[r²SCAN+rVV10] a 4-atom Ag cluster on Ti(0001), lowest form found, unreacted with the surface (remark: this method missed its lab check; a larger cell may hold a lower, longer shape; the slab's magnetism may be an artefact): Eb/n relative to isolated adatoms (positive = attractive) = 0.19 eV, binding energy of one atom to the rest of the adsorbed cluster, relative to an isolated adatom (positive if bound) = 0.25 eV, E/atom above the bulk metal = -0.03 eV, Eb = (E_slab + n E_atom − E_cluster/slab)/n = 3.20 eV, E_frag (2 + 2 atoms, fragments adsorbed) = 0.22 eV
[r²SCAN+rVV10] Ti_2 on clean α-Al2O3(0001), lowest-energy structure found, unreacted with the surface (remark: this method missed its lab check): Eb/n relative to isolated adatoms (positive = attractive) = 0.34 eV, binding energy of one atom to the rest of the adsorbed cluster, relative to an isolated adatom (positive if bound) = 0.68 eV, E/atom above the bulk metal = 1.16 eV, Eb = (E_slab + n E_atom − E_cluster/slab)/n = 3.71 eV
[DFT-PBEsol] Re_3/Gr, lowest-energy structure found, unreacted with the surface (remark: the same calculation in r2SCAN+rVV10 missed its lab check): Eb/n relative to isolated adatoms (positive = attractive) = 3.94 eV, binding energy of one atom to the rest of the adsorbed cluster, relative to an isolated adatom (positive if bound) = 5.28 eV, E/atom above the bulk metal = 4.76 eV, Eb = (E_slab + n E_atom − E_cluster/slab)/n = 4.02 eV
[DFT-PBEsol] Ta_3 on clean Si(100)-p(2×2) with buckled dimers, lowest-energy structure found, unreacted with the surface (remark: the same calculation in r2SCAN+rVV10 missed its lab check; may include a change of the surface itself; an atom lies within the surface; rests on an intact structure that is metastable against reacting with the surface; the flat form isn't level): Eb/n relative to isolated adatoms (positive = attractive) = -0.05 eV, binding energy of one atom to the rest of the adsorbed cluster, relative to an isolated adatom (positive if bound) = 0.59 eV
[DFT-PBEsol] 4-atom molybdenum cluster on the (100) surface of copper, lowest-energy structure found, unreacted with the surface (remark: the same calculation in r2SCAN+rVV10 missed its lab check): Eb/n relative to isolated adatoms (positive = attractive) = 2.22 eV, binding energy of one atom to the rest of the adsorbed cluster, relative to an isolated adatom (positive if bound) = 3.23 eV, E/atom above the bulk metal = 1.74 eV, Eb = (E_slab + n E_atom − E_cluster/slab)/n = 5.38 eV, E_frag (2 + 2 atoms, fragments adsorbed) = 2.15 eV
[RPBE] 3-atom Mo cluster on θ-TaN(0001) with a full layer of NH in the sites of the next N, lowest-energy structure found, unreacted with the surface (remark: the same calculation in r2SCAN+rVV10 missed its lab check; rests on an intact structure that is metastable against reacting with the surface; an idealized termination): Eb/n relative to isolated adatoms (positive = attractive) = 0.87 eV, binding energy of one atom to the rest of the adsorbed cluster, relative to an isolated adatom (positive if bound) = 1.60 eV, E/atom above the bulk metal = 2.64 eV, Eb = (E_slab + n E_atom − E_cluster/slab)/n = 3.01 eV
[DFT-PBEsol] a 3-atom W cluster on bare wurtzite ZnO(10-10), lowest form found, unreacted with the surface (remark: the same calculation in r2SCAN+rVV10 missed its lab check; rests on an intact structure that is metastable against reacting with the surface): Eb/n relative to isolated adatoms (positive = attractive) = 2.82 eV, binding energy of one atom to the rest of the adsorbed cluster, relative to an isolated adatom (positive if bound) = 3.98 eV, E/atom above the bulk metal = 3.46 eV, Eb = (E_slab + n E_atom − E_cluster/slab)/n = 5.69 eV
[r²SCAN+rVV10] 5-atom molybdenum cluster supported on β-Si3N4(10-10) bearing 4.5 NH2 and 4.5 NH per square nanometre, lowest-energy structure found, unreacted with the surface (remark: this method missed its lab check; may include a change of the surface itself; rests on an intact structure that is metastable against reacting with the surface): Eb/n relative to isolated adatoms (positive = attractive) = 2.38 eV, binding energy of one atom to the rest of the adsorbed cluster, relative to an isolated adatom (positive if bound) = 3.49 eV
[rev-vdW-DF2] a 4-atom In cluster on α-cristobalite SiO2(101) with 4.9 F per nm², lowest form found, unreacted with the surface (remark: the same calculation in r2SCAN+rVV10 missed its lab check): Eb/n relative to isolated adatoms (positive = attractive) = 1.06 eV, Eb = (E_slab + n E_atom − E_cluster/slab)/n = 1.33 eV, E_frag (2 + 2 atoms, fragments adsorbed) = 2.00 eV
[DFT-PBEsol] 3-atom aluminum cluster on the (111) surface of iridium, lowest-energy structure found, unreacted with the surface (remark: the same calculation in r2SCAN+rVV10 missed its lab check): Eb/n relative to isolated adatoms (positive = attractive) = 0.17 eV, binding energy of one atom to the rest of the adsorbed cluster, relative to an isolated adatom (positive if bound) = 0.44 eV, E/atom above the bulk metal = -1.07 eV, Eb = (E_slab + n E_atom − E_cluster/slab)/n = 4.88 eV
[r²SCAN+rVV10] Co_3 cluster on the clean ZrN(100) surface, lowest-energy structure found, unreacted with the surface (remark: this method missed its lab check; its magnetic state differs between methods): Eb/n relative to isolated adatoms (positive = attractive) = 0.47 eV, binding energy of one atom to the rest of the adsorbed cluster, relative to an isolated adatom (positive if bound) = 0.62 eV, Eb = (E_slab + n E_atom − E_cluster/slab)/n = 3.42 eV
[DFT-PBEsol] Mo_2 cluster on the clean TiC(100) surface, lowest-energy structure found, unreacted with the surface (remark: the same calculation in r2SCAN+rVV10 missed its lab check): Eb/n relative to isolated adatoms (positive = attractive) = 0.48 eV, binding energy of one atom to the rest of the adsorbed cluster, relative to an isolated adatom (positive if bound) = 0.95 eV, E/atom above the bulk metal = 2.21 eV, Eb = (E_slab + n E_atom − E_cluster/slab)/n = 4.91 eV
[DFT-PBEsol] Ti_6 on 2D hexagonal BN (monolayer), lowest-energy structure found, unreacted with the surface (remark: the same calculation in r2SCAN+rVV10 missed its lab check): Eb/n relative to isolated adatoms (positive = attractive) = 2.62 eV, binding energy of one atom to the rest of the adsorbed cluster, relative to an isolated adatom (positive if bound) = 3.43 eV, E/atom above the bulk metal = 2.08 eV, Eb = (E_slab + n E_atom − E_cluster/slab)/n = 3.75 eV, E_frag (4 + 2 atoms, fragments adsorbed) = 4.16 eV, E_frag (3 + 3 atoms, fragments adsorbed) = 3.09 eV
[r²SCAN+rVV10] Ti_2 cluster on the clean AlN(10-10) surface, lowest-energy structure found, unreacted with the surface (remark: this method missed its lab check; a much lower form may have been missed): Eb/n relative to isolated adatoms (positive = attractive) = -0.12 eV, binding energy of one atom to the rest of the adsorbed cluster, relative to an isolated adatom (positive if bound) = -0.24 eV, E/atom above the bulk metal = 1.34 eV, Eb = (E_slab + n E_atom − E_cluster/slab)/n = 3.53 eV
[DFT-PBEsol] a 6-atom Ti cluster on monolayer MoS2, lowest form found, unreacted with the surface (remark: the same calculation in r2SCAN+rVV10 missed its lab check; rests on an intact structure that is metastable against reacting with the surface): Eb/n relative to isolated adatoms (positive = attractive) = 1.49 eV, binding energy of one atom to the rest of the adsorbed cluster, relative to an isolated adatom (positive if bound) = 1.51 eV, E/atom above the bulk metal = 1.30 eV, Eb = (E_slab + n E_atom − E_cluster/slab)/n = 4.52 eV, E_frag (4 + 2 atoms, fragments adsorbed) = 2.04 eV, E_frag (3 + 3 atoms, fragments adsorbed) = -0.17 eV
[RPBE] 3-atom titanium cluster on the (110) surface of tungsten, lowest-energy structure found, unreacted with the surface (remark: the same calculation in r2SCAN+rVV10 missed its lab check): Eb/n relative to isolated adatoms (positive = attractive) = 0.19 eV, binding energy of one atom to the rest of the adsorbed cluster, relative to an isolated adatom (positive if bound) = 0.37 eV, E/atom above the bulk metal = -0.30 eV, Eb = (E_slab + n E_atom − E_cluster/slab)/n = 5.11 eV
[r²SCAN+rVV10] Au_3 cluster on the clean TiN(100) surface, lowest-energy structure found, unreacted with the surface (remark: this method missed its lab check; the program warned about an electronic state): Eb/n relative to isolated adatoms (positive = attractive) = 0.12 eV, binding energy of one atom to the rest of the adsorbed cluster, relative to an isolated adatom (positive if bound) = 0.29 eV
[DFT-PBEsol] Sn_6/ML-WSe2 (ML = monolayer), lowest-energy structure found, unreacted with the surface (remark: the same calculation in r2SCAN+rVV10 missed its lab check): Eb/n relative to isolated adatoms (positive = attractive) = 1.97 eV, binding energy of one atom to the rest of the adsorbed cluster, relative to an isolated adatom (positive if bound) = 2.74 eV, E_frag (4 + 2 atoms, fragments adsorbed) = 3.27 eV, E_frag (3 + 3 atoms, fragments adsorbed) = 3.75 eV
[rev-vdW-DF2] Ta_3 cluster on the clean MgO(100) surface, lowest-energy structure found, unreacted with the surface (remark: the same calculation in r2SCAN+rVV10 missed its lab check): Eb/n relative to isolated adatoms (positive = attractive) = 2.55 eV, binding energy of one atom to the rest of the adsorbed cluster, relative to an isolated adatom (positive if bound) = 3.52 eV, E/atom above the bulk metal = 3.80 eV, Eb = (E_slab + n E_atom − E_cluster/slab)/n = 4.45 eV
[r²SCAN+rVV10] a 3-atom Cu cluster on bare CoSi2(111), ending in a Si-Co-Si trilayer, lowest form found, unreacted with the surface (remark: this method missed its lab check): Eb/n relative to isolated adatoms (positive = attractive) = -0.50 eV, E/atom above the bulk metal = -0.15 eV, Eb = (E_slab + n E_atom − E_cluster/slab)/n = 4.29 eV
[RPBE] a 2-atom Bi cluster on Ta(110), lowest form found, unreacted with the surface (remark: the same calculation in r2SCAN+rVV10 missed its lab check): Eb/n relative to isolated adatoms (positive = attractive) = 0.02 eV, binding energy of one atom to the rest of the adsorbed cluster, relative to an isolated adatom (positive if bound) = 0.03 eV, Eb = (E_slab + n E_atom − E_cluster/slab)/n = 3.63 eV
[RPBE] adsorbed ruthenium cluster of 3 atoms on the clean W-terminated WC(0001) surface, lowest-energy structure found, unreacted with the surface (remark: the same calculation in r2SCAN+rVV10 missed its lab check): Eb/n relative to isolated adatoms (positive = attractive) = 0.14 eV, binding energy of one atom to the rest of the adsorbed cluster, relative to an isolated adatom (positive if bound) = 0.28 eV, E/atom above the bulk metal = 0.29 eV, Eb = (E_slab + n E_atom − E_cluster/slab)/n = 5.68 eV
[DFT-PBEsol] Cu_5 on a bare (110)-oriented rutile TiO2 substrate, lowest-energy structure found, unreacted with the surface (remark: the same calculation in r2SCAN+rVV10 missed its lab check; depends on the slab's thickness): Eb/n relative to isolated adatoms (positive = attractive) = 0.67 eV, binding energy of one atom to the rest of the adsorbed cluster, relative to an isolated adatom (positive if bound) = 1.53 eV, E/atom above the bulk metal = 1.26 eV, Eb = (E_slab + n E_atom − E_cluster/slab)/n = 2.81 eV, E_frag (3 + 2 atoms, fragments adsorbed) = 1.45 eV
[rev-vdW-DF2] Pt_2 cluster on the clean GaN(10-10) surface, lowest-energy structure found, unreacted with the surface (remark: the same calculation in r2SCAN+rVV10 missed its lab check): Eb/n relative to isolated adatoms (positive = attractive) = 0.22 eV, binding energy of one atom to the rest of the adsorbed cluster, relative to an isolated adatom (positive if bound) = 0.44 eV, E/atom above the bulk metal = 1.65 eV